Simulation summary

Calculations on Au₈InSn₂(100) surface in C2/m (14.7 Å film) with LDA yield a work function of 4.6 eV. Calculations on CeSbTe(101) surface in P4/nmm (7.8 Å film) with PBEsol yield a work function of 4.5 eV. Calculations on Y₃Pd₂Zn(101̄0) surface in P3̄m1 (8.5 Å film) with r2SCAN+rVV10 yield a work function of 3.4 eV. Calculations on TbRh₂Ge₂(100) surface in I4/mmm (8.2 Å film) with LDA+U yield a work function of 4.4 eV. Calculations on HfPd₂Ag(110) surface in P4/mmm (9.6 Å film) with N12 yield a work function of 4.0 eV. Calculations on Ti₃Mo₃Ge₂Si(101̄0) surface in P6̄2m (6.0 Å film) with r2SCAN yield a work function of 4.2 eV. Calculations on the (11-20) surface of Co4NiCu2 in R3m (3.7 Å film) with WC yield a work function of 4.3 eV. Calculations on WRuNi₂(100) surface in I4̄m2 (3.7 Å film) with GAM yield a work function of 4.6 eV.